Task: estimate the rev-vdW-DF2 result for Ta2CuS4 (tantalum copper sulfide) (No. 156).
Answer: electronic DOS in a window of about ±0.4 eV centered on the Fermi energy 0.409 states/eV per atom

Task: estimate the DFT-r2SCAN result for La3FeC3 (lanthanum iron carbide) (No. 63) (remark: doubtful).
Answer: bulk modulus B0 89 GPa

Task: estimate the DFT-r2SCAN result for Cu substituting for Zn in CdHg2ZnS4 (I-42m) (1 in 4).
Answer: energy of substitution 1.82 eV

Q: What does CAM-B3LYP give for Hg4SSe3 (Pmn21)?
A: The calculated largest eigenvalue gap in the neighborhood of the Fermi level is 2.147 eV and the calculated ε(lowest unoccupied) − ε(highest occupied) is 2.147 eV.